triclinic C$_{11}$H$_{19}$N$_4$O$_4$P (P$\bar{1}$, No. 2) by r2SCAN+rVV10 shifted to the HSE06 gap → direct absorption onset at α = 1 μm⁻¹ 5.28 eV, calculated blueshift of the absorption onset from the bandgap 0.02 eV, direct absorption onset at α = 10 μm⁻¹ 5.57 eV, 589 nm absorption coefficient due to k-conserving transitions 0.00 per μm, limiting efficiency of a 0.5-micrometre-thick solar cell based on the direct absorption spectrum 0.0 %
orthorhombic CaYAuSi$_3$ (Fmmm, No. 69) by r²SCAN → electric field gradient V$_{zz}$ at Ca 0.69 ×10²¹ V/m², calcium electric field gradient (EFG) asymmetry parameter 0.28, Ca NQCC (absolute value) 0.685 MHz, frequency of the uppermost Ca NQR line 0.146 MHz, electric field gradient V$_{zz}$ at Y -1.52 ×10²¹ V/m², yttrium electric field gradient (EFG) asymmetry parameter 0.41
monoclinic Hf$_4$AuSi$_4$ (C2/m, No. 12) by r²SCAN → nearest-neighbour Si–Si distance 2.37 Å, shortest Au–Si bond length 2.49 Å, shortest Hf–Si bond length 2.68 Å
orthorhombic Y$_3$S$_4$ (Cmmm, No. 65) by r²SCAN → free-carrier plasma frequency 3.71 eV, root-mean-square Fermi velocity 7.44 ×10⁵ m/s, interconnect figure of merit ρλ 27.0 ×10⁻¹⁶ Ω m², min. plasma freq. 3.14 eV, largest principal value of ω$_p$ 4.01 eV, best-axis ρλ 24.2 ×10⁻¹⁶ Ω m²